First-principles data

formula & symmetry & system & method & result \\
\hline
MoReS4 & - & sheet & DFT-r2SCAN & mean density of states in a window of roughly ±0.2 eV centred on E_F 0.554 states/eV per atom \\
NbWSe3Te & P3m1 & - & r2SCAN+rVV10 & mean density of states in a window of roughly ±0.2 eV centred on E_F 0.608 states/eV per atom \\
BiSbTe3 & R3m & at 4 GPa & DFT-r2SCAN & calculated bandgap 0.00 eV \\
sodium potassium scandium fluoride Na₂KScF₆ & Fm-3m, #225 & - & DFT-PBE & calculated lowest direct bandgap 5.165 eV \\